Calculated properties

crystal, space group, theory, calculated E_g [eV]
AgBeNaSe₄Si, "C2, No. 5", HSE06, 2.05